Relaxed structures from a DFT study of these cases:
- an O vacancy with added 2 H near the interface of HfO2 on Ge(001)
- an O vacancy near the interface of HfO2 on Ge(001)

They can include metastable forms and reference structures, such as a clean host or a free molecule. Learned potentials proposed many of the starting structures, and made any amorphous part.

A periodic cell (Ge88H6Hf37O85, charge +4), relaxed in HSE06:
216
Lattice="11.3521 0 0 0 11.3521 0 -0.0988 -0.4446 27.7928" pbc="T T T"
Ge 10.981 8.861 0.445
Ge 0.431 2.49 0.492
Ge 5.797 7.983 0.547
Ge 2.643 0.054 0.639
Ge 3.308 5.055 0.568
Ge 8.077 5.563 0.609
Ge 8.657 0.059 0.733
Ge 5.106 3.274 0.692
Ge 9.763 7.08 1.697
Ge 7.023 9.829 1.746
Ge 4.178 1.407 1.947
Ge 1.486 4.158 1.927
Ge 10.073 1.479 2.039
Ge 4.142 6.912 1.961
Ge 1.248 9.92 1.967
Ge 6.888 4.128 2.118
Ge 11.263 5.644 3.134
Ge 5.622 11.257 3.221
Ge 2.715 8.432 3.269
Ge 8.436 8.462 3.265
Ge 2.78 2.742 3.449
Ge 8.484 2.783 3.377
Ge 11.318 -0.039 3.487
Ge 5.582 5.644 3.493
Ge 7.054 1.283 4.696
Ge 9.898 4.27 4.71
Ge 1.315 6.991 4.668
Ge 4.186 9.866 4.675
Ge 4.189 4.173 4.839
Ge 7.05 7.09 4.777
Ge 9.841 9.842 4.754
Ge 1.385 1.361 4.877
Ge 5.667 2.73 6.138
Ge 2.724 5.606 6.146
Ge 11.283 8.407 6.116
Ge 2.825 -0.093 6.192
Ge 8.441 -0.086 6.157
Ge 11.287 2.827 6.177
Ge 8.479 5.663 6.157
Ge 5.6 8.487 6.151
Ge 9.859 1.357 7.548
Ge 7.073 4.185 7.538
Ge 4.165 7.038 7.529
Ge 1.352 9.818 7.536
Ge 4.254 1.348 7.579
Ge 1.364 4.209 7.615
Ge 9.902 7.032 7.603
Ge 7.05 9.863 7.584
Ge 11.283 -0.094 8.925
Ge 5.592 5.596 8.908
Ge 5.663 -0.055 8.993
Ge 2.821 2.77 8.98
Ge 8.502 2.813 8.986
Ge 11.302 5.608 9.03
Ge 2.739 8.412 8.982
Ge 8.501 8.479 9.001
Ge 1.377 1.308 10.305
Ge 7.048 6.994 10.283
Ge 4.218 9.846 10.313
Ge 7.119 1.346 10.37
Ge 4.211 4.213 10.414
Ge 9.957 4.157 10.466
Ge 1.335 7.021 10.464
Ge 9.932 9.881 10.459
Ge 2.707 -0.139 11.741
Ge 8.455 5.632 11.737
Ge 5.613 8.402 11.671
Ge 0.007 2.602 11.848
Ge 5.698 2.8 11.781
Ge 8.579 0.053 11.857
Ge 2.741 5.58 11.873
Ge 0.012 8.487 11.94
Ge 4.267 1.24 12.952
Ge 6.99 9.951 12.973
Ge 4.165 7.069 13.149
Ge 7.232 4.071 13.196
Ge 9.864 7.022 13.22
Ge 1.265 4.156 13.302
Ge 1.382 9.974 13.402
Ge 10.073 1.247 13.461
Ge 5.798 5.686 14.24
Ge 8.145 8.367 14.389
Ge 5.483 -0.181 14.457
Ge 10.7 5.129 14.478
Ge 9.121 3.216 14.573
Ge 3.152 8.758 14.618
O 6.864 7.12 14.686
Ge 0.622 0.431 14.945
O 4.406 9.976 15.287
H 6.307 0.564 15.51
Ge 2.368 3.668 15.602
O 4.1 3.085 15.7
H 11.214 5.402 15.885
O 5.653 5.42 15.999
H 10.295 10.292 15.997
H 4.237 2.189 16.101
O 8.04 8.753 16.144
O 2.89 5.262 16.168
O 8.876 2.941 16.304
O 2.858 8.19 16.255
O 11.12 10.68 16.298
O 8.626 5.852 16.756
Hf 6.839 6.982 16.807
O 0.248 7.72 17.03
O 6.203 3.074 17.322
O 2.285 10.58 17.329
O 4.372 1.069 17.388
O 2.082 3.064 17.365
Hf 1.999 6.688 17.447
O 5.269 7.96 17.428
Hf 4.601 4.416 17.527
Hf 4.26 9.603 17.538
O 6.114 10.482 17.63
O 8.338 0.399 17.731
Hf 7.987 4.1 17.671
Hf 2.495 1.061 18.048
O 0.436 5.464 17.99
Hf 0.619 9.49 17.98
Hf 8.066 9.727 18.022
Hf 6.359 1.175 18.067
Hf 10.024 6.874 18.224
O 9.958 9.061 18.238
O 6.273 5.455 18.356
O 0.445 1.415 18.636
O 3.505 5.805 18.575
O 7.841 7.678 18.551
O 10.215 3.485 18.816
Hf 9.691 1.463 18.859
O 2.064 8.187 18.854
Hf 0.81 3.725 19
O 7.929 2.595 19.162
O 8.671 5.343 19.211
O 4.306 3.565 19.554
O 4.124 9.826 19.565
O 1.1 10.278 19.785
O 10.123 -0.207 19.852
O 5.744 0.828 19.898
O 2.869 1.044 19.933
Hf 6.962 6.454 20.017
O 7.595 10.122 19.965
O 10.582 7.036 20.057
O 1.537 5.032 20.413
Hf 3.496 5.355 20.587
O 6.028 8.111 20.622
Hf 9.081 3.942 20.689
Hf 0.638 0.664 20.816
O 1.075 2.667 20.773
Hf 2.454 9.054 20.791
Hf 5.715 10.206 20.849
Hf 4.453 2.023 20.928
O 9.945 1.983 20.929
O 3.309 7.228 21.305
Hf 9.071 10.285 21.337
O 5.422 5.725 21.399
O 7.896 5.458 21.479
O 10.614 4.707 21.65
Hf 10.832 6.833 22.032
O 0.827 8.43 22.135
O 9.331 8.446 22.076
O 4.06 9.476 22.104
O 1.852 10.873 22.117
O 5.307 0.306 22.325
O 8.125 3.153 22.349
O 3.125 4.262 22.27
O 10.687 -0.168 22.37
O 8.073 0.267 22.369
O 5.397 3.102 22.396
Hf 1.094 3.98 22.373
Hf 5.063 7.647 22.417
O 3.215 1.745 22.491
O 6.715 9.329 22.717
Hf 6.666 4.556 22.873
Hf 9.513 1.807 22.987
O 0.188 2.25 23.291
O 0.903 5.865 23.279
Hf 3.514 -0.093 23.399
O 6.709 6.721 23.45
Hf 0.52 9.896 23.536
O 9.546 6.423 23.601
Hf 3.854 3.17 23.891
Hf 8.279 8.118 23.862
Hf 6.674 -0.154 23.958
O 1.899 3.741 24.449
O 4.559 7.524 24.36
O 2.298 9.948 24.447
O 4.913 4.796 24.455
O 10.231 9.112 24.518
O 9.436 3.25 24.629
O 8.736 0.858 24.652
O 4.894 10.439 24.687
O 6.333 1.722 24.836
O 2.995 1.418 24.898
O 7.293 4.494 24.851
O 0.014 0.079 25.035
O 7.821 9.809 25.018
Hf 1.036 1.868 25.155
Hf 9.297 5.284 25.249
Hf 1.508 5.755 25.303
Hf 5.986 6.302 25.383
O 8.02 6.934 25.593
Hf 3.607 8.883 25.637
Hf 7.92 2.472 25.742
O 2.115 7.56 25.68
Hf 9.561 10.653 25.677
O 11.072 5.643 26.024
O -0.02 2.617 26.668
O 2.751 4.949 26.722
O 5.148 7.8 26.689
H 0.137 8.025 26.897
O 8.542 4.122 27.041
O 8.355 0.628 27.057
H 5.55 2.455 27.078
O 3.354 9.931 27.306
O 1.474 0.805 27.598
O 9.762 9.818 27.618
O 6.578 6.045 27.657

A periodic cell (Ge88H6Hf37O85, charge +4), relaxed in HSE06:
216
Lattice="11.3521 0 0 0 11.3521 0 -0.0988 -0.4446 27.7928" pbc="T T T"
Ge 10.986 8.857 0.441
Ge 0.406 2.493 0.484
Ge 5.798 7.987 0.537
Ge 2.642 0.072 0.624
Ge 3.301 5.055 0.582
Ge 8.078 5.563 0.594
Ge 8.668 0.053 0.705
Ge 5.101 3.274 0.693
Ge 9.763 7.079 1.698
Ge 7.029 9.831 1.739
Ge 1.473 4.155 1.925
Ge 4.176 1.411 1.954
Ge 10.068 1.467 2.039
Ge 4.148 6.914 1.962
Ge 1.253 9.928 1.959
Ge 6.889 4.13 2.11
Ge 11.262 5.645 3.141
Ge 5.628 11.255 3.222
Ge 2.72 8.438 3.266
Ge 8.437 8.462 3.269
Ge 8.482 2.782 3.374
Ge 11.317 -0.045 3.491
Ge 2.769 2.743 3.454
Ge 5.587 5.643 3.496
Ge 7.057 1.282 4.703
Ge 9.898 4.266 4.715
Ge 1.321 6.996 4.67
Ge 4.192 9.864 4.68
Ge 4.185 4.176 4.844
Ge 7.05 7.09 4.786
Ge 9.84 9.84 4.767
Ge 1.381 1.358 4.884
Ge 5.659 2.722 6.143
Ge 11.293 8.407 6.126
Ge 2.827 -0.095 6.194
Ge 8.443 -0.084 6.175
Ge 11.284 2.822 6.187
Ge 2.734 5.622 6.16
Ge 8.478 5.655 6.163
Ge 5.604 8.487 6.164
Ge 7.067 4.173 7.542
Ge 4.251 1.338 7.596
Ge 9.864 1.359 7.576
Ge 1.371 4.209 7.615
Ge 9.908 7.027 7.604
Ge 4.166 7.053 7.563
Ge 1.366 9.818 7.551
Ge 7.037 9.874 7.604
Ge 11.311 -0.094 8.946
Ge 5.59 5.579 8.916
Ge 5.644 -0.066 9.03
Ge 2.819 2.769 8.988
Ge 8.485 2.799 9.005
Ge 11.31 5.601 9.032
Ge 2.761 8.447 9.029
Ge 8.505 8.479 8.989
Ge 7.048 6.995 10.261
Ge 1.387 1.32 10.351
Ge 7.073 1.365 10.408
Ge 4.208 4.197 10.434
Ge 4.181 9.904 10.43
Ge 9.944 4.16 10.464
Ge 1.34 7.024 10.465
Ge 9.939 9.881 10.451
Ge 8.474 5.663 11.717
Ge 5.619 8.371 11.662
Ge 8.554 0.025 11.825
Ge 5.683 2.804 11.832
Ge 2.729 -0.02 11.884
Ge -0.01 2.603 11.861
Ge 2.736 5.563 11.874
Ge 0 8.472 11.931
Ge 7.052 9.864 12.959
Ge 4.208 7.004 13.145
Ge 7.252 4.108 13.157
Ge 9.874 7.011 13.243
Ge 4.288 1.363 13.264
Ge 1.207 4.187 13.297
Ge 9.964 1.272 13.434
Ge 1.403 9.911 13.389
Ge 5.858 5.668 14.298
Ge 8.203 8.345 14.421
Ge 5.598 11.064 14.424
Ge 10.687 5.131 14.509
Ge 9.082 3.248 14.578
Ge 3.182 8.695 14.559
O 6.843 7.162 14.71
Ge 0.165 0.021 14.921
O 3.753 2.303 14.964
O 4.449 9.897 15.223
H 1.161 1.153 15.34
H 6.423 0.392 15.53
Ge 2.381 3.556 15.543
H 4.1 1.774 15.73
H 11.205 5.393 15.911
O 3.145 5.043 16.144
O 5.836 5.286 16.053
O 2.797 8.067 16.136
O 8.096 8.73 16.171
O 8.757 2.953 16.293
O 10.966 10.622 16.412
O 8.602 5.851 16.743
Hf 6.82 7.046 16.828
O 0.204 7.651 17.003
O 2.316 10.467 17.2
O 4.39 0.756 17.307
O 2.378 2.927 17.305
O 5.977 2.99 17.323
O 5.159 7.911 17.331
Hf 2.009 6.703 17.431
Hf 4.311 9.666 17.456
Hf 7.777 4.132 17.581
O 6.23 10.367 17.646
O 8.363 0.431 17.698
Hf 4.553 4.453 17.668
O 0.556 5.354 17.889
Hf 0.54 9.48 17.857
Hf 6.365 1.088 17.992
Hf 8.244 9.764 17.996
Hf 2.508 0.899 18.058
Hf 10.011 6.771 18.208
O 6.179 5.497 18.411
O 7.819 7.687 18.538
O 10.006 8.89 18.459
O 0.515 1.501 18.57
O 3.408 5.806 18.634
Hf 9.732 1.535 18.795
O 1.976 8.147 18.841
O 10.355 3.529 18.918
O 7.961 2.649 19.032
Hf 0.941 3.686 19.007
O 8.572 5.271 19.125
O 4.122 9.84 19.489
O 4.293 3.625 19.629
O 1.225 10.413 19.6
O 10.161 -0.19 19.738
O 5.785 0.837 19.838
O 2.957 1.1 19.912
O 7.639 10.131 19.926
Hf 6.971 6.48 20.024
O 10.516 6.744 20.069
O 1.513 5.008 20.468
Hf 9.123 3.984 20.644
O 6.016 8.135 20.579
Hf 3.471 5.387 20.671
Hf 2.458 9.088 20.71
Hf 0.653 0.663 20.768
O 1.098 2.637 20.81
Hf 5.735 10.21 20.772
Hf 4.515 2.023 20.941
O 9.919 1.966 20.873
O 3.313 7.277 21.298
Hf 9.12 10.292 21.269
O 5.433 5.759 21.411
O 7.942 5.501 21.464
O 10.589 4.628 21.791
Hf 10.84 6.794 22.027
O 0.8 8.445 22.023
O 9.331 8.447 22.013
O 4.074 9.518 22.032
O 1.868 10.866 22.037
O 10.724 -0.166 22.299
O 8.111 0.242 22.346
O 5.34 0.324 22.266
O 8.105 3.157 22.264
O 3.117 4.311 22.343
O 5.398 3.14 22.421
Hf 1.083 3.951 22.413
Hf 5.08 7.7 22.409
O 3.248 1.761 22.478
O 6.696 9.321 22.69
Hf 6.698 4.583 22.848
Hf 9.508 1.836 22.936
Hf 3.533 -0.094 23.347
O 0.184 2.216 23.313
O 0.92 5.877 23.285
O 6.713 6.74 23.434
Hf 0.532 9.886 23.472
O 9.553 6.445 23.59
Hf 8.29 8.128 23.822
Hf 6.693 -0.157 23.918
Hf 3.858 3.184 23.913
O 4.56 7.542 24.341
O 2.322 9.915 24.36
O 1.882 3.723 24.48
O 4.893 4.801 24.524
O 10.243 9.111 24.456
O 8.812 0.868 24.623
O 9.417 3.28 24.576
O 4.907 10.454 24.639
O 6.39 1.707 24.817
O 7.296 4.526 24.817
O 3.001 1.402 24.876
O 0.064 0.026 25.01
O 7.843 9.821 24.979
Hf 1.04 1.836 25.166
Hf 9.292 5.303 25.235
Hf 1.51 5.756 25.311
Hf 5.989 6.316 25.37
O 8.03 6.958 25.572
Hf 3.602 8.89 25.617
Hf 9.594 10.645 25.643
Hf 7.967 2.456 25.727
O 2.122 7.565 25.686
O 11.069 5.646 26.017
O -0.09 2.566 26.651
O 2.721 4.95 26.745
O 5.143 7.813 26.681
H 0.146 8.014 26.898
O 8.38 0.622 27.026
O 8.54 4.128 27.019
H 5.537 2.449 27.08
O 3.337 9.97 27.262
O 1.481 0.835 27.582
O 6.586 6.057 27.64
O 9.774 9.813 27.593

A periodic cell (Ge88H6Hf37O85, charge +3, net moment 1 μB), relaxed in HSE06:
216
Lattice="11.3521 0 0 0 11.3521 0 -0.0988 -0.4446 27.7928" pbc="T T T"
Ge 10.984 8.857 0.447
Ge 0.43 2.487 0.494
Ge 5.799 7.979 0.548
Ge 2.646 0.053 0.638
Ge 3.309 5.051 0.575
Ge 8.078 5.559 0.609
Ge 8.66 0.056 0.732
Ge 5.109 3.271 0.694
Ge 9.766 7.075 1.698
Ge 7.027 9.824 1.749
Ge 4.183 1.401 1.946
Ge 1.486 4.151 1.93
Ge 10.076 1.472 2.043
Ge 4.146 6.908 1.966
Ge 1.253 9.917 1.968
Ge 6.892 4.124 2.119
Ge 11.264 5.637 3.138
Ge 5.625 11.25 3.226
Ge 2.718 8.428 3.274
Ge 8.439 8.454 3.269
Ge 2.783 2.732 3.449
Ge 8.486 2.777 3.382
Ge 11.321 -0.047 3.492
Ge 5.586 5.636 3.5
Ge 7.056 1.276 4.702
Ge 9.901 4.263 4.716
Ge 1.318 6.984 4.671
Ge 4.19 9.86 4.683
Ge 4.191 4.159 4.84
Ge 7.053 7.083 4.783
Ge 9.844 9.835 4.758
Ge 1.391 1.354 4.881
Ge 5.666 2.72 6.147
Ge 2.729 5.594 6.145
Ge 11.287 8.4 6.12
Ge 2.828 -0.098 6.2
Ge 8.443 -0.097 6.162
Ge 11.29 2.816 6.181
Ge 8.48 5.653 6.164
Ge 5.605 8.479 6.159
Ge 7.073 4.175 7.547
Ge 4.166 7.021 7.529
Ge 1.356 9.81 7.544
Ge 4.255 1.34 7.596
Ge 9.861 1.35 7.552
Ge 1.367 4.202 7.618
Ge 9.902 7.028 7.609
Ge 7.046 9.863 7.594
Ge 11.286 -0.101 8.929
Ge 5.591 5.583 8.916
Ge 5.666 -0.067 9.009
Ge 2.818 2.767 8.991
Ge 8.499 2.791 8.991
Ge 11.303 5.602 9.032
Ge 2.753 8.398 8.977
Ge 8.5 8.474 9.006
Ge 1.387 1.284 10.317
Ge 7.045 6.989 10.289
Ge 4.202 9.835 10.319
Ge 7.105 1.357 10.393
Ge 4.23 4.19 10.431
Ge 9.951 4.151 10.463
Ge 1.337 7.021 10.466
Ge 9.931 9.878 10.466
Ge 2.766 -0.129 11.733
Ge 8.45 5.623 11.736
Ge 5.617 8.402 11.672
Ge 0.009 2.593 11.838
Ge 5.66 2.733 11.808
Ge 8.571 0.043 11.857
Ge 2.751 5.573 11.866
Ge 0.016 8.488 11.943
Ge 6.956 9.977 12.995
Ge 4.051 1.415 13.106
Ge 7.199 4.062 13.174
Ge 9.848 7.033 13.218
Ge 4.157 7.078 13.153
Ge 1.242 4.17 13.279
Ge 1.389 10.011 13.371
Ge 10.061 1.254 13.459
Ge 5.794 5.691 14.24
Ge 5.419 -0.111 14.401
Ge 8.131 8.385 14.376
Ge 10.686 5.133 14.467
Ge 9.095 3.228 14.559
Ge 3.136 8.782 14.608
O 6.86 7.126 14.691
Ge 0.618 0.447 14.943
O 4.395 9.995 15.271
H 6.275 0.574 15.489
Ge 2.351 3.666 15.609
O 4.101 3.117 15.737
H 11.205 5.404 15.872
H 10.324 10.233 15.947
O 5.664 5.418 16.008
H 4.256 2.202 16.064
O 8.057 8.754 16.147
O 2.889 5.265 16.175
O 8.845 2.96 16.298
O 2.839 8.211 16.252
O 11.115 10.658 16.285
O 8.619 5.863 16.765
Hf 6.83 7.001 16.804
O 0.238 7.717 17.019
O 6.17 3.071 17.345
O 2.276 10.583 17.332
O 4.377 0.998 17.391
O 2.125 3.083 17.412
Hf 1.997 6.699 17.436
O 5.253 7.981 17.4
Hf 4.577 4.431 17.526
Hf 4.27 9.649 17.495
O 6.144 10.471 17.632
O 8.352 0.407 17.728
Hf 7.95 4.111 17.659
Hf 2.5 1.063 18.049
Hf 6.365 1.164 18.046
O 0.441 5.469 17.998
Hf 0.62 9.486 17.971
Hf 8.091 9.732 18.014
Hf 10.025 6.861 18.217
O 9.97 9.045 18.268
O 6.254 5.471 18.363
O 0.452 1.419 18.638
O 3.485 5.813 18.587
O 7.834 7.688 18.552
O 10.24 3.492 18.837
Hf 9.7 1.478 18.852
O 2.033 8.176 18.868
Hf 0.83 3.737 19.014
O 7.942 2.609 19.152
O 8.658 5.335 19.202
O 4.119 9.829 19.544
O 4.3 3.578 19.572
O 10.121 -0.197 19.847
O 1.099 10.286 19.779
O 5.754 0.834 19.885
O 2.879 1.047 19.934
Hf 6.964 6.46 20.012
O 7.6 10.125 19.962
O 10.558 7.005 20.065
O 1.533 5.043 20.44
Hf 3.496 5.363 20.597
O 6.025 8.117 20.614
Hf 9.086 3.949 20.681
Hf 0.638 0.667 20.811
O 1.085 2.668 20.785
Hf 2.457 9.059 20.774
Hf 5.71 10.208 20.822
Hf 4.462 2.027 20.922
O 9.95 1.986 20.93
O 3.314 7.238 21.308
Hf 9.072 10.288 21.33
O 5.425 5.734 21.405
O 7.901 5.465 21.476
O 10.611 4.698 21.672
Hf 10.833 6.83 22.03
O 0.827 8.43 22.126
O 9.336 8.45 22.075
O 4.065 9.485 22.09
O 1.854 10.877 22.112
O 5.316 0.306 22.313
O 8.123 3.156 22.34
O 3.125 4.273 22.286
O 10.692 -0.167 22.366
O 8.08 0.272 22.369
O 5.399 3.108 22.398
Hf 1.095 3.98 22.384
Hf 5.07 7.658 22.413
O 3.226 1.748 22.489
O 6.721 9.327 22.715
Hf 6.672 4.561 22.868
Hf 9.516 1.814 22.981
O 0.191 2.246 23.301
O 0.904 5.867 23.289
Hf 3.52 -0.094 23.387
O 6.713 6.725 23.45
Hf 0.524 9.895 23.526
O 9.546 6.426 23.601
Hf 6.679 -0.155 23.948
Hf 3.857 3.173 23.891
Hf 8.282 8.122 23.857
O 4.564 7.529 24.357
O 2.305 9.942 24.434
O 1.901 3.738 24.459
O 4.913 4.797 24.466
O 10.235 9.112 24.515
O 9.435 3.257 24.624
O 8.754 0.861 24.651
O 4.899 10.441 24.678
O 6.346 1.718 24.833
O 7.295 4.5 24.846
O 3.001 1.415 24.894
O 0.027 0.069 25.037
O 7.827 9.813 25.014
Hf 1.042 1.861 25.161
Hf 9.296 5.288 25.248
Hf 1.509 5.753 25.31
Hf 5.988 6.304 25.383
O 8.023 6.939 25.593
Hf 3.609 8.883 25.633
Hf 7.93 2.468 25.741
O 2.12 7.558 25.681
Hf 9.57 10.652 25.675
O 11.071 5.642 26.027
O -0.027 2.607 26.667
O 2.746 4.949 26.731
O 5.148 7.799 26.69
H 0.137 8.024 26.898
O 8.543 4.121 27.038
O 8.36 0.627 27.055
H 5.552 2.457 27.078
O 3.353 9.936 27.296
O 1.479 0.808 27.593
O 9.766 9.816 27.615
O 6.58 6.042 27.652

A periodic cell (Ge88H6Hf37O85, charge +3, net moment 1 μB), relaxed in HSE06:
216
Lattice="11.3521 0 0 0 11.3521 0 -0.0988 -0.4446 27.7928" pbc="T T T"
Ge 10.988 8.848 0.445
Ge 0.374 2.496 0.48
Ge 5.792 7.99 0.539
Ge 2.631 0.084 0.612
Ge 3.273 5.056 0.611
Ge 8.071 5.562 0.588
Ge 8.67 0.043 0.701
Ge 5.076 3.282 0.687
Ge 9.752 7.078 1.693
Ge 7.017 9.837 1.732
Ge 1.442 4.152 1.931
Ge 4.157 1.419 1.951
Ge 10.052 1.466 2.041
Ge 4.136 6.923 1.961
Ge 1.246 9.937 1.953
Ge 6.872 4.133 2.099
Ge 11.243 5.648 3.141
Ge 5.613 11.263 3.211
Ge 2.709 8.448 3.262
Ge 8.422 8.466 3.259
Ge 2.742 2.744 3.45
Ge 8.463 2.786 3.367
Ge 11.304 -0.043 3.489
Ge 5.572 5.647 3.49
Ge 7.037 1.29 4.694
Ge 9.877 4.273 4.707
Ge 1.303 7.005 4.66
Ge 4.178 9.876 4.671
Ge 4.159 4.183 4.831
Ge 7.032 7.099 4.776
Ge 9.819 9.846 4.758
Ge 1.359 1.369 4.882
Ge 5.632 2.731 6.126
Ge 8.459 5.665 6.149
Ge 11.273 8.415 6.113
Ge 2.813 -0.077 6.179
Ge 8.421 -0.076 6.165
Ge 11.26 2.832 6.184
Ge 2.713 5.633 6.152
Ge 5.587 8.499 6.155
Ge 7.039 4.185 7.514
Ge 1.344 9.844 7.519
Ge 4.233 1.348 7.588
Ge 9.834 1.371 7.568
Ge 1.349 4.221 7.607
Ge 9.884 7.038 7.59
Ge 4.143 7.071 7.55
Ge 7.015 9.887 7.6
Ge 11.291 -0.082 8.924
Ge 5.576 5.593 8.89
Ge 5.622 -0.052 9.03
Ge 2.802 2.779 8.977
Ge 8.439 2.81 8.984
Ge 11.282 5.617 9.017
Ge 2.741 8.491 8.994
Ge 8.485 8.492 8.98
Ge 7.018 7.014 10.248
Ge 1.356 1.332 10.331
Ge 7.037 1.385 10.416
Ge 4.197 4.223 10.405
Ge 9.895 4.171 10.427
Ge 1.314 7.083 10.406
Ge 4.15 9.928 10.429
Ge 9.914 9.904 10.436
Ge 8.442 5.674 11.699
Ge 5.592 8.388 11.656
Ge 8.538 0.044 11.821
Ge -0.038 2.648 11.805
Ge 5.64 2.822 11.843
Ge 2.701 5.617 11.771
Ge 2.702 0.009 11.886
Ge -0.029 8.489 11.911
Ge 7.039 9.87 12.953
Ge 4.175 6.998 13.113
Ge 7.237 4.119 13.152
Ge 1.3 4.167 13.166
Ge 9.865 7.001 13.219
Ge 4.218 1.416 13.307
Ge 9.976 1.291 13.408
Ge 1.384 9.914 13.377
Ge 5.806 5.651 14.293
Ge 10.774 5.104 14.404
Ge 8.176 8.318 14.405
Ge 5.569 11.087 14.395
Ge 3.166 8.689 14.547
Ge 9.102 3.27 14.551
O 6.802 7.147 14.704
Ge 0.162 0.022 14.92
O 3.67 2.296 14.958
O 4.443 9.892 15.198
H 1.143 1.149 15.36
H 6.396 0.394 15.515
H 4.045 1.77 15.697
Ge 2.125 3.525 15.691
H 11.24 5.416 15.818
O 5.755 5.27 16.047
O 2.801 8.065 16.132
O 3.031 5.015 16.2
O 8.094 8.702 16.155
O 8.744 2.962 16.257
O 10.96 10.595 16.402
O 8.583 5.836 16.723
Hf 6.792 7.012 16.819
O 0.23 7.635 16.995
O 2.329 10.473 17.194
O 5.97 2.958 17.337
O 5.161 7.917 17.333
O 4.423 0.679 17.361
Hf 2.031 6.674 17.425
Hf 4.322 9.684 17.425
O 2.624 2.958 17.642
Hf 7.758 4.116 17.565
O 6.268 10.345 17.645
O 8.404 0.409 17.699
Hf 4.472 4.365 17.677
Hf 0.571 9.471 17.841
O 0.563 5.353 17.926
Hf 6.398 1.064 17.996
Hf 8.267 9.734 17.971
Hf 2.567 0.867 18.18
Hf 10.034 6.741 18.186
O 6.173 5.469 18.398
O 7.823 7.672 18.52
O 10.031 8.865 18.456
O 0.568 1.502 18.583
O 3.413 5.778 18.666
Hf 9.778 1.522 18.785
O 1.985 8.142 18.85
O 10.406 3.505 18.924
O 8.005 2.634 19.013
Hf 1.007 3.685 19.046
O 8.588 5.248 19.09
O 4.14 9.842 19.473
O 1.291 10.456 19.579
O 10.209 -0.204 19.746
O 4.389 3.646 19.738
O 5.84 0.838 19.855
O 7.669 10.119 19.918
O 3.047 1.073 20.023
Hf 6.98 6.467 19.986
O 10.51 6.708 20.064
O 1.547 5.004 20.521
Hf 9.169 3.984 20.607
O 6.037 8.133 20.564
Hf 3.512 5.377 20.705
Hf 2.488 9.085 20.692
Hf 5.753 10.21 20.745
Hf 0.666 0.661 20.793
O 1.14 2.626 20.842
O 9.959 1.949 20.869
Hf 4.591 2.031 21.001
O 3.354 7.284 21.297
Hf 9.14 10.286 21.262
O 7.989 5.515 21.425
O 5.473 5.764 21.431
O 10.612 4.606 21.803
Hf 10.849 6.781 22.014
O 0.817 8.435 22.003
O 9.358 8.446 22.016
O 4.104 9.533 22.018
O 1.881 10.863 22.051
O 8.124 3.154 22.212
O 10.74 -0.18 22.312
O 5.376 0.322 22.276
O 8.135 0.239 22.351
Hf 1.107 3.949 22.439
O 3.141 4.351 22.416
Hf 5.117 7.712 22.401
O 3.294 1.78 22.524
O 5.425 3.169 22.525
O 6.722 9.308 22.692
Hf 6.771 4.599 22.816
Hf 9.524 1.839 22.922
Hf 3.553 -0.088 23.346
O 0.196 2.195 23.326
O 0.916 5.878 23.3
O 6.724 6.732 23.438
Hf 0.555 9.865 23.464
O 9.551 6.43 23.574
Hf 8.306 8.122 23.82
Hf 6.712 -0.173 23.918
Hf 3.861 3.208 23.978
O 4.577 7.552 24.333
O 2.348 9.903 24.347
O 9.406 3.292 24.549
O 1.862 3.717 24.514
O 10.265 9.089 24.459
O 8.889 0.863 24.627
O 4.924 10.455 24.639
O 4.809 4.802 24.739
O 6.448 1.67 24.849
O 7.283 4.546 24.788
O 3.003 1.399 24.908
O 0.107 -0.012 25.023
O 7.869 9.819 24.979
Hf 1.042 1.817 25.182
Hf 9.283 5.31 25.229
Hf 1.498 5.755 25.325
Hf 5.98 6.316 25.376
O 8.05 6.963 25.577
Hf 3.61 8.887 25.613
Hf 9.629 10.626 25.64
Hf 8.02 2.422 25.741
O 2.134 7.562 25.691
O 11.051 5.66 26.022
O 11.198 2.53 26.642
O 5.143 7.823 26.685
O 2.619 4.942 26.803
H 0.153 8.008 26.904
O 8.399 0.614 27.023
O 8.527 4.125 27.01
H 5.499 2.45 27.074
O 3.327 9.983 27.25
O 1.472 0.856 27.576
O 6.585 6.066 27.642
O 9.78 9.804 27.598
